## Ge3Se2S in P-1
r2SCAN+rVV10 results
highest Gamma-point phonon wavenumber of the calculated cell: 301.2 cm-1
mixing energy relative to GeSe and GeS in the R-3m structure: 1.100 meV per atom